According to HSE06, Nb₃Si₂Ti [Fmm2, No. 42] (remark: doubtful: it includes the strain energy of another functional's geometry) has a mixing energy relative to Ti₂Si and Nb₂Si in the I4/mcm structure of -13.63 meV per atom.
At the LDA level, Sb at the Te position (Sb_Te) in Bi₂Cl₂STe [P3m1, No. 156] (25% Sb) (remark: doubtful) shows a net spin magnetization integrated over the cell of 0.428 μB and a maximum site-projected spin moment of 0.104 μB.
At the HSEsol level, PtY₅Zn₄(110) [P4/mmm, No. 123] (10.0 Å film) shows a work function φ of 3.49 eV.
According to PBEsol, Li at the Cu position (Li_Cu) in Bi₄CuNi₂ [P2₁/m, No. 11] (1 in 4) has a density of electronic states g(E) within roughly 0.4 eV on either side of the Fermi level of 0.408 states/eV per atom.